Simulation summary

1. rhombohedral AlInTe2 [R-3m, No. 166]: HSE06 density of states within about 0.2 eV of the Fermi level 0.198 states/eV per atom, mean Fermi velocity 7.848 10⁵ m/s